When the lanthanum–lithium complex (La_Hf–Li_i) in monoclinic hafnium oxide (charge +1, spin 1/2, about C1 symmetry, nucleus: O with 3 Hf at 2.03 to 2.13 Å, 2.74 Å from the atom with the most spin) is calculated with r2SCAN on HSE06 geometries (remark: the sign means little, as η is near 1), the oxygen-17 quadrupole coupling constant (QCC) is 0.54 MHz.
We ran r2SCAN on HSE06 geometries on the fluorine–nitrogen complex (F_O–N_O) in sapphire (alumina) (charge +1, spin 1/2, about C1 symmetry, nucleus: O with 4 Al at 1.87 to 1.97 Å, 2.65 Å from the atom with the most spin) and found that its oxygen-17 quadrupole coupling constant (QCC) is 2.35 MHz and its Voronoi spin population of the atom is 0.022 electrons.
When gold incorporated on the zirconium sublattice in monoclinic zirconia [#14] (charge +2, spin 1/2, about C1 symmetry, nucleus: O with 3 Zr at 2.17 to 2.24 Å, with the most spin) is calculated with r2SCAN on HSE06 geometries, the oxygen-17 quadrupole coupling constant (QCC) is -11.5 MHz and the Voronoi spin population of the atom is 0.712 electrons.